Ba2YAlSe5 (P-1), V_Al defect, in the growth that favours it most by r²SCAN+rVV10 with HSE06 band edges (remark: further charges may be stable) => defect formation energy at the valence band maximum (q = +1) 0.88 eV, defect formation energy at the valence band maximum (q = 0) 1.82 eV, defect formation energy at the valence band maximum (q = -1) 2.75 eV, defect formation energy at the valence band maximum (q = -2) 4.25 eV, defect formation energy at the valence band maximum (q = -3) 6.12 eV
Ba2Mg(BO3)2 (R-3m), V_O defect by r²SCAN with HSE06 band edges => trap level E_t − E_v (2−/−) 5.41 eV, trap depth E_c − E_t (2−/−) 1.20 eV